extra Rb atom in amorphous fluorosilicate glass (SiOF) with 7% F, electron chemical potential at midgap by PBEsol on r2SCAN geometries (remark: not checked against measurements; the glass is a bond-switching model) => thermodynamically stable charge state 1 e
BH3 adsorbed on the clean NiAl(110) surface, adsorbed as the whole molecule, 1.08 per square nanometre by rev-vdW-DF2 (remark: the same calculation in r2SCAN+rVV10 missed its lab check; counts from the monomer, though the vapour can be largely dimers) => adsorption energy, defined as E(adsorbate/surface) − E(surface) − E(free adsorbate) -1.66 eV
Hf2Be17 in R-3m, relaxed using the r2SCAN functional by DFT (r2SCAN) => a-axis ρ₀λ figure of merit in the constant-mean-free-path approximation 18.1 ×10⁻¹⁶ Ω m², ρλ along the c axis at constant λ 18.3 ×10⁻¹⁶ Ω m², ρλ product (constant mean free path, from the direction-averaged conductivity) 18.1 ×10⁻¹⁶ Ω m²
tin vacancy in free-standing single-layer 1T-SnS2 by r2SCAN+rVV10 (remark: the same atoms are lower as another defect; depends on the cell's size; not checked against measurements) => neutral-defect formation energy with μ_Sn from α-Sn 4.45 eV, E^f(q = 0) at the Sn-rich limit 4.45 eV, E^f(q = 0) at the S-rich limit 3.07 eV
acetic acid adsorbed on bare bixbyite In2O3(111), adsorbed as the whole molecule, 0.56 per square nanometre by r2SCAN+rVV10 (remark: at best metastable, as a reacted form is lower in r2SCAN+rVV10) => adsorbate net charge from Bader analysis -0.16 e, E_vac(after adsorption) − E_vac(before adsorption) 0.19 eV
amorphous Al2O3 with 7.2 OH per 100 Å² of surface, full inhibitor layer of butanal (bound by butanal → C4H8O*), in-plane cell area 1.11 nm², areal density of 4.5 molecules/nm² by rev-vdW-DF2//r2SCAN+rVV10 (remark: r2SCAN+rVV10 missed its lab check on layers' densities and losses; one patch of a glass that a learned potential made; the slab has a lower form; this layer may not form) => average reaction energy per molecule -0.70 eV, energy change on re-adsorption of the most loosely bound inhibitor molecule -1.05 eV
clean (111) facet of Cu, reaction Ru(tmm)(CO)3 → Ru(tmm)(CO)2* + CO* (Ru(tmm)(CO)3 = tricarbonyl(trimethylenemethane)ruthenium) at a full inhibitor layer of hexanethiol (bound by HexSH → C6H13S* + ½ H2; 6.1 per nm²), simulation cell cross-section 1.48 nm² by rev-vdW-DF2//r2SCAN+rVV10 (remark: not checked against measurements; a surface atom is drawn up, over an unknown barrier; from a constrained structure, not a true saddle) => TS energy relative to separated reactants 8.62 eV, reaction barrier from the adsorbed state 8.85 eV, transition-state destabilization by the inhibitor (positive if raised), inhibited minus uninhibited surface at their respective best sites 8.69 eV
wurtzite GaN in P6_3mc, H interstitial paired with a Fe dopant on a Ga site, charge +1, spin 5/2, about C3v symmetry, nucleus: N with 1 Fe at 1.91 Å and 3 Ga at 1.95 to 1.99 Å, 1.91 Å from the atom with the most spin, mean of 3 alike by hybrid DFT (HSE06) => PAW-sphere p spin population of the atom 0.125 electrons
the reaction CNH2* → CNH* + H* on Si-terminated NiSi2(111) by harmonic transition-state theory on rev-vdW-DF2 (remark: this method missed its lab check on barriers) => base-10 logarithm of the forward reaction rate constant in s⁻¹ at 200 °C 5.7, base-10 logarithm of the forward reaction rate constant in s⁻¹ at 300 °C 6.9, base-10 logarithm of the forward reaction rate constant in s⁻¹ at 400 °C 7.8, log10 of the reverse rate constant in s⁻¹ at 300 °C, per site at unit coverages 4.7
neutral K atom interacting with a neutral Mo atom in vacuum, lowest electronic state found, interaction energy divided by the bare nuclear Coulomb repulsion by scalar-relativistic r2SCAN (remark: not checked against measurements) => screening function of the repulsive pair potential at 0.25 Å 0.186, screening function of the repulsive pair potential at 0.3 Å 0.147, screening function of the repulsive pair potential at 0.35 Å 0.119, screening function of the repulsive pair potential at 0.4 Å 0.0946, screening function of the repulsive pair potential at 0.45 Å 0.0760, screening function of the repulsive pair potential at 0.5 Å 0.0623
tetragonal PbTiO3 in P4mm, C interstitial by DFT (r2SCAN) (remark: the spin is unsure; a lower state may be missing) => number of unpaired spins in charge state +4 0.0, number of unpaired spins in charge state +2 0.0, number of unpaired spins in charge state 0 0.0, number of unpaired spins in charge state -1 1, number of unpaired spins in charge state -2 0.0, local magnetic moment on the C atom in charge state -1, within its PAW sphere 0.25 μ_B
clean (110) facet of Mo, reaction ZnEt2 → ZnEt* + Et* (ZnEt2 = diethylzinc) at a full inhibitor layer of (dimethylamino)trimethylsilane (bound by SiMe3(NMe2) → SiC5H14N* + ½ H2; 2.0 per nm²), in-plane cell area 1.54 nm², pressure of the gas 10 Pa by transition-state theory on r2SCAN+rVV10 (remark: not checked against measurements; a lower path may exist; from a constrained structure, not a true saddle; the inhibitors move aside, over an unknown barrier; the top may be a constrained point on the way into the layer; with estimated vibrations) => log10 of the forward prefactor in s⁻¹ at 250 °C, with the adsorbed state as the initial state 12.1, lg(k/s⁻¹) for the reaction starting from the adsorbed state, 250 °C 2.2
ZrPtAl in P-62m, relaxed using the r2SCAN functional by hybrid DFT (HSE06) => a-axis ρ₀λ figure of merit in the constant-mean-free-path approximation 33.2 ×10⁻¹⁶ Ω m², ρλ along the c axis at constant λ 8.95 ×10⁻¹⁶ Ω m², ρλ product (constant mean free path, from the direction-averaged conductivity) 17.5 ×10⁻¹⁶ Ω m²
CH3I* dissociation to CH3* + I* on the TiN(100) surface exposing both N and Ti by harmonic transition-state theory on r2SCAN+rVV10//rev-vdW-DF2 (remark: the same calculation in rev-vdW-DF2 missed its lab check on barriers) => base-10 logarithm of the forward reaction rate constant in s⁻¹ at 200 °C 12.6, base-10 logarithm of the forward reaction rate constant in s⁻¹ at 300 °C 12.6, base-10 logarithm of the forward reaction rate constant in s⁻¹ at 400 °C 12.6, log10 of the reverse rate constant in s⁻¹ at 300 °C, per site at unit coverages -3.3, log10 of the probability of reaction per surface impingement from the gas at 300 °C 0.0
amorphous MgSiO3 network, reaction Si-O + HF → Si-F + H-O of one molecule with one Si-O bond, for cleavage of one typical Si–O bond of length 1.61 Å, Si center bound to 4 O, departing O bound to 2 Si and 1 Mg, angles at O of 126° and 130° to the bond by PBE0-D3(BJ) on r2SCAN+rVV10 geometries (remark: the same calculation in r2SCAN+rVV10 missed its lab check on reaction energies; a learned potential made the glass; other bonds change too; the search is unsure in glasses with a metal; the attacked bond doesn't fully break) => ΔEr with respect to the isolated gas molecule and the empty glass host (exothermic if < 0) 0.17 eV
Na interstitial in a-ZnSnO3, q = +1, EF = Eg/2 above the VBM, average of the lowest-energy sites of all cells by DFT (r2SCAN) (remark: not checked against measurements; a learned potential made the glass) => solution energy with bulk sodium as the reference state -2.84 eV, solution energy relative to a free sodium atom -3.92 eV